[HSE06-D3(BJ)//r2SCAN+rVV10] α-quartz SiO2(10-10) with 7.6 vicinal silanols per nm², etch step (*O)2SiF2 + HF(g) + HF(g) → (*O)SiF3 + *OH + HF(g) (HF breaking the Si-O back bond, with a second HF as the proton's relay; once the site has reacted with 1 HF), 1.31 nm² cell (remark: not checked against measurements; a better way to the gas may need less): E_des of the gaseous product = 0.23 eV